First-principles data

1. Tl₄SiO₄ (I4₁/a, No. 88): HSE06 calculated minimum direct band gap 3.50 eV, volumetric mass density 6.74 g/cm³